{"formula": "Si(100)-(2×1), with one OH and one H on each dimer, and every OH on the same side of the row versus methylated amorphous SiO2 (a model of SiOCH), with 2.8 Si-CH3 and 1.4 OH per nm²", "case": "initial uptake of bis(ethylcyclopentadienyl)ruthenium after the inhibitor (dimethylamino)trimethylsilane (100 Pa; a full layer wherever it stays), precursor at 10 Pa", "xc": "transition-state theory on optB88-vdW//r2SCAN+rVV10 (no better than guessing on published processes)", "remark": "r2SCAN+rVV10 missed its lab check on sticking probabilities; first steps on ideal surfaces, not a film's selectivity; one patch of a glass that a learned potential made; the slab may have a lower form; this approach missed its lab check on selectivity; uptake on hydroxylated Si may be too low", "log10 of the uptake rate on hydroxylated Si over that on SiOCH (150 °C)": -53.7, "log10 of the uptake rate on hydroxylated Si over that on SiOCH (250 °C)": -44.9, "log10 of the uptake rate on hydroxylated Si over that on SiOCH (350 °C)": -38.8}